At the LDA level, vacancy-ordered double perovskite Rb2SeBr6 shows a mean atomic volume of 28.7 Å³/atom. According to HSE06, B1 TiC (-1.5% uniaxial strain along [001]) has a density of electronic states g(E) within roughly 0.2 eV on either side of the Fermi level of 0.096 states/eV per atom, an elastic strain energy of 3.533 meV atom⁻¹ and a uniaxial stress (tension positive) of -8.001 GPa. At the PET-MAD-S 1.6 (machine-learned potential) level, ordered GaP0.5Sb0.5 (space group I-42d) shows a ΔEf of -0.33 eV atom⁻¹. According to GAM, Ag4TiTe4 (space group I-42m) has a C13 of 17.33 GPa, a C33 of 31.93 GPa, a C44 of 10.95 GPa, a Voigt-Reuss-Hill Poisson ratio ν_VRH of 0.308, a polycrystalline longitudinal sound velocity of 2.504 km/s and a polycrystalline transverse sound velocity of 1.319 km/s. At the HISS level, In3Ga2Al2Sb7 (space group I-4m2) shows a bulk modulus B0 of 55 GPa. At the PET-OMat-S+D3(BJ) (machine-learned potential) level, MgAg2SiTe4 (space group I-42m) shows a ΔEf of -0.19 eV atom⁻¹. At the r²SCAN level, TaV3Sn4 (space group Amm2) shows an average distance d_avg from Ta to the 13 nearest atoms of 2.924 Å. According to TASK, V2MoO8 (space group Cmm2) (-1.5% uniaxial strain along [010]) has a calculated bandgap of 1.68 eV. At the LDA level, Sr2TeI2 (space group P-3m1) (remark: without LO-TO splitting) shows a top zone-centre optical mode of 156 cm⁻¹. According to r²SCAN, Pd2AuZn3 (space group P4/mmm) (+1.5% biaxial strain in the (001) plane) (remark: without LO-TO splitting) has a top zone-centre optical mode of 192 cm⁻¹. According to PBEsol, cubic CsK2Sb has a modulus of rigidity (Hill average) of 9.23 GPa, a Hill-averaged Young's modulus of 22.76 GPa, a C11 of 22.37 GPa, a C12 of 10.09 GPa and a C44 of 12.14 GPa. At the r²SCAN level, HgPb3Sn2Te6 (space group C2/m) shows a mean bond length between the Hg site and its 6 nearest neighbours of 3.150 Å. At the PBEsol level, NbMoSi4 (space group C2/m) shows a density of electronic states g(E) within roughly 0.2 eV on either side of the Fermi level of 0.281 states/eV per atom, a modulus of rigidity (Hill average) of 155.7 GPa, a Hill-averaged Young's modulus of 370.7 GPa, a direction-averaged Drude plasma frequency of 3.938 eV, an orientationally averaged ρλ figure of merit of 17.89 10⁻¹⁶ Ω m² and a Voigt-Reuss-Hill Poisson ratio ν_VRH of 0.191. At the PBEsol level, In2Ga2NAs3 (space group Cm) shows a mean atomic volume of 21.7 Å³/atom. At the r²SCAN50 level, CdSbBr (space group P21/m) shows a calculated bandgap of 3.21 eV. According to r²SCAN, ordered PbS0.6Se0.4 (space group C2/m) has a calculated direct band gap of 0.687 eV. At the r²SCAN+D3(BJ) level, CsRbNa2Ti2O6 (space group Amm2) (+2.4% uniaxial strain along [100]) shows a mean atomic volume of 15.3 Å³/atom. According to HSE06, ordered Ca2NBr0.5I0.5 (space group R-3m) has a calculated bandgap of 3.42 eV. At the OFR2 level, A15 Nb3Au (+1.5% biaxial strain in the (111) plane) shows a density of electronic states g(E) within roughly 0.2 eV on either side of the Fermi level of 1.416 states/eV per atom, an elastic strain energy of 4.454 meV atom⁻¹ and a ⟨σ∥⟩ (tension positive) of 2.994 GPa. At the r²SCAN+D3(BJ)-ATM level, Ca2AlBiO6 (space group R3) (remark: doubtful) shows a mh* (harmonic average over directions) of 2.991 m₀. At the MS-PBEl level, MgZrN2 (space group I41/amd) (-1% biaxial strain in the (001) plane) shows a calculated bandgap of 0.88 eV. At the LDA level, MgZn2S3 (space group P3m1) shows a calculated bandgap of 2.49 eV. Measurements on SrO (Fm-3m) find a band gap of 6.0 eV. At the r²SCAN0 level, SrO (space group P63/mmc) (started as P63/mmc) shows a calculated bandgap of 4.93 eV. According to rVV10, HfVS2Te2 (space group P-3m1) has a mean atomic volume of 23.6 Å³/atom.